Computed values

According to HSE06, Zn2PdTa (110) (P4/mmm) (10.1-Å-thick slab) has a work function of 4.45 eV.
According to HSE06, C substituting for N in La4NS3Cl3 (P63mc) (1 in 4) has a theoretical widest gap near the Fermi level of 2.148 eV, a theoretical gap between filled and empty levels of 1.069 eV, a net spin moment of the cell of 1 μB and a largest spin moment on one atom of 0.343 μB.
At the r²SCAN level, InPd3Hf2 (10-10) (P-3m1) (4.0-Å-thick slab) shows a density of states within about 0.2 eV of the Fermi level of 0.547 states/eV per atom.
At the SevenNet-0 (machine-learned potential) level, the (10-10) surface of LiIO3 (P63) (4.7 Å film) shows a surface energy of 0.14 J/m².
At the HSE06 level, AgCu (R-3m) shows a density of states within about 0.2 eV of the Fermi level of 0.228 states/eV per atom and a mean Fermi velocity of 15.38 10⁵ m/s.
At the HSE06+BSE level, a sheet of calcium hydride iodide (P4/nmm) (1 ML) shows a binding energy of the lowest direct exciton of 1.127 eV and an energy of the lowest bright exciton of 4.013 eV.
According to HSEsol, AlZnNO (100) (Pca21) (5.5-Å-thick slab) has a theoretical band gap of 3.27 eV.
According to HSE06, ordered BaTe0.5Se0.5 (P4/mmm) has an energy of mixing from BaTe and BaSe in the Pm-3m structure of 33.92 meV/atom.
At the vdW-DF2 level, Al substituting for Si (5-fold site) in La2TiRh4Si3 (C222) (1 in 9) shows a density of states within about 0.4 eV of the Fermi level of 0.719 states/eV per atom.
According to HSE06, Zn3MgSe3Te (R3m) has a formation energy of -0.92 eV per atom.
At the WC level, CsCl-type ZnSc (110) (11.7-Å-thick slab) shows a density of states within about 0.2 eV of the Fermi level of 1.059 states/eV per atom.
At the MS-PBEl level, the (110) surface of VMn2Co (Fm-3m) (8.0 Å film) (remark: doubtful) shows a work function of 4.33 eV.